According to RPBE ΔSCF on r²SCAN+rVV10 geometries, a C atom (bonded to 3 H and C) of intact adsorbed EtSH on bare C54-TiSi2(001) (coverage 0.64 per nm²) (remark: its lab check passed, but had no case like this; the thin slab distorts; the surface is metastable, as it has a lower form; the hole is probably overscreened in this small cell; a charge-transfer final state, so the main line may lie higher) has a core-level C 1s binding energy (from the Fermi level, calibrated to one measured line) of 286.19 eV. At the r²SCAN ΔSCF on r²SCAN+rVV10 geometries level, a C atom (bonded to 3 H and O) of intact adsorbed MeOH on pristine α-Al2O3(0001) (coverage 0.73 per nm²) shows a core-level C 1s binding energy (from the vacuum level of the adsorbate-free surface, calibrated to one measured line) of 292.76 eV. According to PBEsol ΔSCF on r²SCAN+rVV10 geometries, a C atom (bonded to 3 H and C) of intact adsorbed BuSH on dehydrated amorphous SiO2 surface exposing strained silicon atoms and bearing 1.4 free OH groups per square nanometer (coverage 0.69 per nm²) (remark: its lab check passed, but had no case like this; one small patch, and a learned potential made the glass; the surface is metastable, as it has a lower form) has a core-level C 1s binding energy (from the vacuum level of the adsorbate-free surface, calibrated to one measured line) of 290.25 eV. According to RPBE ΔSCF on r²SCAN+rVV10 geometries, a C atom (bonded to H, 2 C and Ru; one of 10 alike) of gaseous bis(cyclopentadienyl)ruthenium (RuCp2) (isolated molecule) (remark: its lab check passed, but lacked some of these elements) has a core-level C 1s binding energy (from the vacuum level, calibrated to one measured line) of 290.02 eV and a core-level C 1s binding-energy shift (relative to C bonded to 4 H in gaseous CH4) of -0.82 eV. According to r²SCAN ΔSCF on r²SCAN+rVV10 geometries, a C atom (bonded to 2 N, and to Hf of the surface) of intact adsorbed 1,3-dimethylimidazol-2-ylidene on amorphous HfO2 with 6.7 OH groups/nm² (coverage 0.84 per nm²) (remark: its lab check passed, but had no case like this; one small patch, and a learned potential made the glass) has a core-level C 1s binding energy (from the vacuum level of the adsorbate-free surface, calibrated to one measured line) of 290.24 eV. According to r²SCAN ΔSCF on r²SCAN+rVV10 geometries, a C atom (bonded to H and 2 C, and to Ir of the surface; C-C 1.49 to 1.51 Å, C-surface Ir 2.08 Å; one of 2 alike) of intact adsorbed CoCp2 on pristine Ir(111) (coverage 0.98 per nm²) (remark: its lab check passed, but had no case like this; partly dissociated, with a bond stretched by over 18%) has a core-level C 1s binding energy (from the Fermi level, calibrated to one measured line) of 283.66 eV. According to PBEsol ΔSCF on r²SCAN+rVV10 geometries, a C atom (bonded to 3 H and C; one of 6 alike) of gaseous tris(acetylacetonato)iridium (Ir(acac)3) (isolated molecule) (remark: its lab check passed, but lacked some of these elements) has a core-level C 1s binding energy (from the vacuum level, calibrated to one measured line) of 290.35 eV and a core-level C 1s binding-energy shift (relative to C bonded to 4 H in gaseous CH4) of -0.49 eV. According to RPBE ΔSCF on r²SCAN+rVV10 geometries, a C atom (bonded to 2 H, O and C) of intact adsorbed EtOH on bare Co(0001) (coverage 1.19 per nm²) has a core-level C 1s binding energy (from the Fermi level, calibrated to one measured line) of 286.50 eV.